RPBE on rescaled r²SCAN geometries predicts that a neutral missing O atom (v_{O}) in tetragonal iridium oxide (IrO2) (P42/mnm) (with pure oxygen as the reservoir for the removed atom) (remark: not checked against measurements) has a formation energy of 2.9 eV.
r²SCAN+rVV10 on rescaled r²SCAN geometries predicts that a neutral missing Si atom (v_{Si}) in cubic trinickel silicide (Ni3Si) (Pm-3m) (with pure silicon as the reservoir for the removed atom) (remark: not checked against measurements) has a formation energy of 3.9 eV.
PBEsol on rescaled r²SCAN geometries predicts that a neutral monovacancy (v_{Re}) in hexagonal rhenium (Re) (P63/mmc) (remark: not checked against measurements) has a formation energy of 3.5 eV.
RPBE on rescaled r²SCAN geometries predicts that a neutral missing Hf atom (v_{Hf}) in cubic hafnium nitride (HfN) (Fm-3m) (with pure hafnium as the reservoir for the removed atom) (remark: not checked against measurements) has a formation energy of 1.1 eV.
r²SCAN+rVV10 on rescaled r²SCAN geometries predicts that a neutral missing C atom (v_{C}) in hexagonal tungsten carbide (WC) (P-6m2) (with pure carbon as the reservoir for the removed atom) (remark: not checked against measurements) has a formation energy of 2.6 eV.
r²SCAN predicts that a neutral missing N atom (v_{N}) in cubic tungsten mononitride (WN) (Pm-3m) (with pure nitrogen as the reservoir for the removed atom) (remark: not checked against measurements) has a formation energy of 3.1 eV.
RPBE on rescaled r²SCAN geometries predicts that a neutral missing Al atom (v_{Al}) in cubic AlIr (Pm-3m) (with pure aluminum as the reservoir for the removed atom) (remark: not checked against measurements; the real crystal is probably full of vacancies, unlike this ideal one) has a formation energy of 1.3 eV.
r²SCAN gives a neutral missing Pd atom (v_{Pd}) in hexagonal palladium silicide (Pd2Si) (P-62m) (lowest-energy V_Pd site, Δμ_Pd = 0 relative to the elemental phase) (remark: not checked against measurements) a formation energy of 1.6 eV.